silicon(II) sulfide (#36), 2D sheet, 1 monolayer | r²SCAN | IP: 5.16 eV
Cd₃S₂Te (#186), (10-10) surface, 7.4 Å slab | DFT-LDA | IP: 5.36 eV
MgAgInSe₃ (#8), (010) surface, 6.4 Å slab | HSE | IP: 6.15 eV
K₂YO₆I (#225), (110) surface, 8.7 Å slab | r2SCAN+D3(BJ) | IP: 5.66 eV
CsRbBr₂F₂ (#107), (110) surface, 11.8 Å slab | DFT-LDA | IP: 5.87 eV
HfPt₃S₈ (#12), 2D sheet, 2-layer slab | r2SCAN+D3(BJ) | IP: 6.29 eV
CaZnAs (C2/m), (010) surface, 6.3 Å film | r2SCAN+rVV10 | IP: 3.56 eV
Ba₂BiI (#166), (11-20) surface, 12.6 Å slab | GGA-PBEsol | IP: 3.28 eV